formula; space group; system; method; remark; highest-frequency Γ mode without LO–TO splitting [cm^-1]
B₂S₃; Cmc2₁; uniaxial strain ε = +0.5% along [100]; PBEsol; without LO-TO splitting; 713
In₃Ga₃As₄Bi₂; P3m1; -; PET-MAD-S 1.6 (machine-learned potential); without LO-TO splitting; 248
Au3In; Pm-3m; -; LDA; without LO-TO splitting; 161
CaCd₃O₄; Pm3̄m; -; LDA; without LO-TO splitting; 419
Cu₂TiAs₂; P3̄m1; in the Cu₂HfAs₂ lattice; MACE-MPA-0 (machine-learned potential); without LO-TO splitting; 184
V₂CuRuNi₂Ga₂; C222; -; PBEsol; without LO-TO splitting; 295
CrAg₃S₄; P4̄3m; in the CrAg₃Se₄ lattice; HSE06; "doubtful; without LO-TO splitting"; 394
Mo₃Rh; Fm3̄m; -; HISS; without LO-TO splitting; 202
Mo3Co3Al2; R32; at 4 GPa; PET-OMat-S (machine-learned potential); without LO-TO splitting; 332
LiRuF₆; P312; +3% (112̄0) biaxial strain, out-of-plane dimension fixed; HSE06; without LO-TO splitting; 667
CaAuSi; P4/nmm; -; PBEsol; without LO-TO splitting; 268
BaLaAuGa; F4̄3m; -; PET-OMat-S (machine-learned potential); without LO-TO splitting; 112
RuNiCu; P4mm; in the CoNiCu lattice; SevenNet-0 (machine-learned potential); without LO-TO splitting; 327
double perovskite Sr₂AlTaO₆; -; pressurized to 2.5 GPa; PBEsol; without LO-TO splitting; 874
VFeCoSn; F4̄3m; -; SevenNet-l3i5 (machine-learned potential); without LO-TO splitting; 219
HfCuIn; P6₃mc; -; PBEsol; without LO-TO splitting; 219